Calculated properties

r2SCAN+D3(BJ) gives monoclinic C4H16Cl4FeN2 in P21/c (pressurized to 1.5 GPa) a largest single-site spin moment (m_max) of 3.467 μB. PBEsol predicts that Ru2PtAl3 in P4/mmm has an E_form of -0.80 eV/atom. HSE06 gives orthorhombic ordered Cd0.25Hg0.75S0.25Te0.75 in Pmm2 (at the lattice parameters of ZnHg3STe3) a calculated energy band gap of 0.35 eV. PBEsol gives cubic rhodium metal in Fm-3m ((110) in-plane biaxial strain of -2%) a density of electronic states g(E) within roughly 0.2 eV on either side of the Fermi level of 1.248 states/eV per atom, an avg. Fermi velocity vF of 6.273 10⁵ m/s, a strain energy of 22.31 meV atom⁻¹ and an average in-plane stress (tensile positive) of -13.48 GPa. LDA predicts that rhombohedral SrIn2SnO6 in R-3 (remark: doubtful) has a harmonic mean of the directional hole effective masses of 2.219 mₑ. PBEsol predicts that monoclinic Cu4LiAl in C2/m has a ΘD (elastic) of 381.6 K. PET-OMAD-S (machine-learned potential) gives monoclinic InHfZr4N4 in Cm an average volume per atom of 14.3 Å³/atom. rev-vdW-DF2+U+SOC gives tetragonal YCo2Ge2 in I4/mmm a calculated energy band gap of 0.00 eV.